First-principles data

rocksalt VC [Fm-3m]
functional: DFT-LDA
spin-fluctuation repulsion μs: 0.21

Sc3AsTe2 [R-3m]
functional: DFT-LDA
spin-fluctuation repulsion μs: 0.23

Ti2CN [R-3m]
functional: DFT-LDA
spin-fluctuation repulsion μs: 0.06

ZrMoGe [Pnma]
functional: DFT-LDA
spin-fluctuation repulsion μs: 0.07

TaVB4 [P6/mmm]
functional: DFT-LDA
spin-fluctuation repulsion μs: 0.26

B2 RuGa [Pm-3m]
functional: DFT-LDA
spin-fluctuation repulsion μs: 0.31

Hf2NiAl3 [R-3m]
functional: DFT-LDA
spin-fluctuation repulsion μs: 0.21